{"formula": "wurtzite Al0.75Sc0.25N with Y on 12.5% of the cation sites", "case": "stress-free, one quasi-random Al30Sc12Y6N48 cell", "xc": "r²SCAN+rVV10", "ECN of N": 3.6, "mean bond distance of N to its bonded neighbours [Å]": 1.962}